Task: estimate the PET-OMAD-S (machine-learned potential) result for Ta₃VC₄ (space group P2₁/m) (ε_biax = -1% in the (001) plane).
Answer: energy relative to the unstrained structure 3.215 meV per atom and half-trace of the in-plane stress tensor (compression negative) -4.976 GPa